Simulation summary

With HSE06 at r2SCAN's lattice, we obtain for the (Si$_\text{Al}$ + Be$_\text{Al}$) complex in AlN (q = +1, point group Cs) an average Be–N bond length over 2 bonds to the defect Be of 1.699 Å and an average Si–N bond length over 4 bonds to the defect Si of 1.776 Å.

Calculations on an O atom (bonded to 2 In, 1 Ga and 1 Zn; 3.09 Å from the defect) at an O vacancy (charge +2; the missing O was bonded to 3 In and 1 Ga; nearest metals In at 2.4 Å, In at 2.5 Å, Ga at 2.6 Å, In at 2.8 Å and Zn at 3.4 Å) in amorphous In-Ga-Zn oxide (In:Ga:Zn = 5:1:6) with r²SCAN (remark: not checked against measurements; a learned potential made the glass; without the cell's charged background, about 0.2 eV higher per unit of positive charge; with the core hole its sign may differ) yield an initial-state O 1s core-level binding energy shift relative to the O average in the defect-free film of 0.17 eV and a defect-induced initial-state shift in the O 1s binding energy of the same atom of 0.00 eV.

Calculations on a Zn atom (neighbours O at 1.87, 1.88 and 1.96 Å; nearest metal Zn at 2.86 Å; 2.35 Å from the defect) at an O vacancy (charge +2; the missing O was bonded to 1 Ga and 2 Zn; nearest metals Zn at 2.1 Å, Zn at 2.3 Å, Ga at 2.9 Å, Zn at 3.1 Å and Zn at 3.2 Å) in amorphous indium gallium zinc oxide with an atomic ratio of In:Ga:Zn = 1:1:4 with LAK ΔSCF on r2SCAN geometries (remark: not checked against measurements; a learned potential made the glass; without the cell's charged background, about 0.2 eV higher per unit of positive charge) yield a Zn 2p chemical shift in binding energy, referenced to the average of all Zn sites in the defect-free film of 0.64 eV.

With harmonic transition-state theory on r2SCAN+rVV10//rev-vdW-DF2, we obtain for the reaction Ru(CH2CHCHCH2)(PhEt)* → Ru(cyclo[C(CHCH3)CHCHCHCHCH])(CH2CHCHCH2)* + H* on Ru(0001) (PhEt: ethylbenzene) (remark: the same calculation in rev-vdW-DF2 missed its lab check on barriers; an adsorbate's ring lies on the surface, and has nearly left its metal; the barrier may be far too high, as the path may not begin at the reactant's lowest pose) a lg(k$_{rev}$/s⁻¹) at 300 °C, site-normalised, unit coverages of -3.7.